Calculated properties

We ran HSE on the Ti<sub>Zr</sub>-F<sub>O</sub> associate in baddeleyite (zirconia) (charge -1, spin 1, on the O site with 3 Zr at a mean 2.09 Å, about C1 symmetry, nucleus: Ti with 6 O at 2.14 to 2.29 Å and 1 F at 2.20 Å, part of the defect and with the most spin) (remark: transition-metal guests' couplings missed their lab check; much of the isotropic part may be the PAW potential's error; the orbital term is left out, and may be large) and found that its principal ⁴⁷Ti hyperfine value (smallest in size) is 35.6 MHz, its principal ⁴⁷Ti hyperfine value (middle in size) is 41.7 MHz, its principal ⁴⁷Ti hyperfine value (largest in size) is 44.6 MHz and its core-polarization part of the isotropic ⁴⁷Ti hyperfine coupling is 49.5 MHz.